First-principles data

optB86b-vdW on r2SCAN geometries run on niobium disilicide [P6222, no. 180], aluminum interstitial defect (Al_i) (remark: not checked against measurements; it pushes an atom of Si off its site) finished: solution energy (against bulk Al) = 3.30 eV
optB86b-vdW on r2SCAN geometries run on TiAlN2 [I41/amd], Ga on Ti's site, an ordered alloy (remark: not checked against measurements) finished: solution energy (against bulk Ga and bulk Ti) = 3.72 eV
r2SCAN+rVV10 on r2SCAN geometries run on amorphous La2O3 with one added Ir atom, charge 0, mean over cells' lowest sites (remark: not checked against measurements; a learned potential made the glass; charge or spin leaves the guest in some cells; the glass settled further in some cells) finished: solution energy (against bulk Ir) = 2.04 eV, solution energy (against a free Ir atom) = -5.53 eV
PBEsol on r2SCAN geometries run on niobium(III) nitride [P-6m2, no. 187], scandium at the niobium position (Sc_Nb), rich limits set by the pure elements or spontaneous vacancies, ignoring other compounds (remark: not checked against measurements) finished: solution energy (Nb-rich, Sc from bulk Sc) = -0.19 eV, solution energy (N-rich, Sc from bulk Sc) = -2.85 eV